Measurements on Al (Fm-3m) find a bulk modulus of 76 GPa (polycrystal, average value). With revPBE, we obtain for Al a bulk modulus of 77 GPa.
With MS2, we obtain for NiAs-type MnSb (P63/mmc) (non-spin-polarized) a density of states within about 0.4 eV of the Fermi level of 0.881 states/eV per atom.